Calculated properties

Crystal & Functional & Remark & Δ$_{r}$H(298 K) [kJ/mol] \\
\hline
bimolecular gas-phase exchange TiHF$_{3}$ + AlH$_{3}$ → TiH$_{2}$F$_{2}$ + AlH$_{2}$F & CCSD(T)//ωB97X-D3(BJ) & not checked against measurements & 26.5 \\
bimolecular gas-phase exchange GeH$_{4}$ + SiCl$_{4}$ → GeH$_{3}$Cl + SiHCl$_{3}$ & PW6B95-D3(BJ)//ωB97X-D3(BJ) & not checked against measurements & 19.9 \\